Formula & Space group & Method & Magnetic moment [μB/atom] \\
\hline
Cs$_{2}$HgAsBr$_{6}$ & Fm$\bar{3}$m & r2SCAN+rVV10 & 0.00 \\
Na$_{2}$CdGeSe$_{4}$ & I$\bar{4}$ & HSEsol & 0.00 \\
Mn$_{2}$Co$_{3}$NiGe$_{2}$ & I$\bar{4}$2d & PBE & 1.30 \\
PaRu$_{3}$B & Pm$\bar{3}$m & r2SCAN & 0.00 \\